Calculated properties

| crystal | space group | functional | cell volume per atom [Å^3/atom] |
|---|---|---|---|
| Sc2ZrO | No. 65 | r2SCAN+rVV10 | 17.5 |